Formula & Space group & System & Method & Remark & Result \\
\hline
MgZrGe2O7 & C2 & neutral O interstitial, 33-atom cell, from the pure elements & LDA & doubtful: it includes the strain energy of another functional's geometry & energy of formation 2.06 eV \\
Mg-Ru-Ir-Sn compound MgRuIrSn & F$\bar{4}$3m, #216 & (110) slab, slab thickness = 4.4 Å & SG4 & - & vacuum work function 3.76 eV \\